Computed values

- Al3PAs2 (#44): DFT (PBEsol) B_0 77 GPa
- CsAuCdSe2 (#67), -1.5% biaxial strain parallel to (001): DFT (r2SCAN) (remark: without LO-TO splitting) maximum zone-center phonon frequency (no LO-TO splitting) 228 cm^-1
- Ca3Sc2O7 (#139): hybrid DFT (HSE06) mean atomic volume 14 Å3/atom
- Sr2NbO4 (#139), uniaxial strain ε = +2% along [110]: vdW-DF-cx frequency of the lowest Γ-point optical mode (negative values denote imaginary frequencies) 88.79 cm^-1